Simulation summary

We ran DFT (r2SCAN) on Hf substituting for La in LaTa2N4 (Cmcm) (1 in 6) and found that its N(E) within ~0.4 eV of E_F is 0.174 states/eV per atom.

When Ca5PdAu4 (No. 123) is calculated with DFT (PBEsol), the polycrystalline shear modulus in the Voigt-Reuss-Hill approximation is 24.80 GPa, the E_Hill is 65.25 GPa, the elastic stiffness constant C11 is 83.88 GPa, the elastic stiffness constant C12 is 45.28 GPa, the elastic stiffness constant C13 is 46.32 GPa and the elastic stiffness constant C33 is 86.99 GPa.

We ran RS-DDH on a Zn atom occupying a Nb lattice site (Zn_{Nb}) in Ba2LaNbO6 (No. 12) (1 in 4) (remark: doubtful) and found that its theoretical largest energy gap near the Fermi level is 3.383 eV and its total spin moment per cell is 1 μ_B.

When an Al atom occupying a Sn lattice site (Al_{Sn}) in PbSnS2 (No. 166) (1 in 7) is calculated with DFT (r2SCAN), the substitutional energy is -0.6 eV.

When CoNi4Al5(100) surface (No. 12) (11.7 Å film) is calculated with DFT (r2SCAN), the E_surf is 2.1 J/m².

When a neutral Br-on-Cl antisite in a sheet of Bi2O2ClBr (under -2% of biaxial strain in its plane, 24-atom cell) is calculated with hybrid DFT (HSE06), the ionization potential is 7.8 eV.

We ran PBEsol+DMFT on Ti5In3 (No. 65) and found that its largest local d moment surviving at long times in the paramagnet is 0.493 μ_B and its max. instantaneous d moment is 1.710 μ_B.

When Zr6CN3 (No. 5) is calculated with DFT (PBEsol), the longitudinal wave velocity of the polycrystalline aggregate is 7.122 km s⁻¹, the S-wave velocity of the polycrystalline material is 4.186 km s⁻¹ and the elastic Debye temperature θ_D is 565.6 K.

When an O atom occupying a C lattice site (O_{C}) in Sc2C (No. 164) (1 in 9) is calculated with DFT (PBEsol), the N(E) within ~0.4 eV of E_F is 0.852 states/eV per atom.

When an Au atom occupying a Ti lattice site (Au_{Ti}) (site 1 of 2) in La4Ti3O12 (No. 148) (1 in 6) is calculated with rMS-RPBEl (remark: doubtful: it includes the strain energy of another functional's geometry), the substitutional energy is 10.6 eV.

When a neutral Sr interstitial (Sr_{i}) in Sr2Al7Si (No. 115) (40-atom cell) is calculated with DFT (r2SCAN), the maximum host-atom displacement is 1.379 Å.

We ran DFT (r2SCAN) on monoclinic YbHO2 and found that its V/N is 10 Å³ per atom.

When CdAl4Sb4S (No. 160) is calculated with hybrid DFT (HSE06), the theoretical bandgap is 1.3 eV.

When Sc8Si3Te4Se (No. 166) is calculated with HISS, the N(E) within ~0.4 eV of E_F is 0.257 states/eV per atom.

We ran hybrid DFT (HSE06) on ordered ZnTe0.5Se0.5 (No. 99) and found that its theoretical bandgap is 1.9 eV. As measured, ZnTe0.5Se0.5 (alloy, F-43m) has a band gap of 2.12 eV.

We ran DFT (r2SCAN) on a Pd atom occupying a Sb lattice site (Pd_{Sb}) in chalcostibite CuSbS2 (1 in 8) and found that its lattice parameter a is 6.097 Å, its length of lattice vector b is 3.744 Å, its unit-cell parameter c is 14.28 Å, its mean distance between the dopant and its 3 nearest neighbours is 2.433 Å and its ΔV_atom/V_atom is -2.979 %.